Calculated properties

Q: What does DD-PBE0 on HSE06 geometries give for a germanium–calcium defect pair (Ge_Al–Ca_Al) in α-Al₂O₃ (charge +2, spin 1, about C1 symmetry, nucleus: Ge with 6 O at 1.87 to 1.93 Å, part of the defect, 5.3 Å from the atom with the most spin)?
A: The e²qQ/h of ⁷³Ge is -4.66 MHz and the spin-up minus spin-down electron count in the atom's Voronoi cell is 0.000 electrons.

Q: What does DD-PBE0 on HSE06 geometries give for an iron-on-germanium substitution (Fe_Ge) in argutite (GeO₂) (charge -1, spin 5/2, about D2h symmetry, nucleus: Ge with 6 O at 1.85 to 1.93 Å, 3.42 Å from the atom with the most spin, mean of 4 alike)?
A: The e²qQ/h of ⁷³Ge is 11.7 MHz and the spin-up minus spin-down electron count in the atom's Voronoi cell is 0.003 electrons.

Task: estimate the HSE06 result for Ge on Al's site next to Zr on Al's site in wurtzite AlN (space group P63mc) (charge +1, spin 1/2, about Cs symmetry, nucleus: Ge with 4 N at 1.85 to 1.89 Å, part of the defect, 3.35 Å from the atom with the most spin) (remark: this charge is never the stable one).
Answer: e²qQ/h of ⁷³Ge 12.2 MHz, EFG asymmetry parameter η 0.46, spin-up minus spin-down electron count in the atom's Voronoi cell 0.022 electrons, PAW-sphere s spin population of the atom 0.011 electrons, integrated p spin density inside the atomic PAW sphere 0.009 electrons and atomic d spin population ρ_d (PAW sphere) 0.001 electrons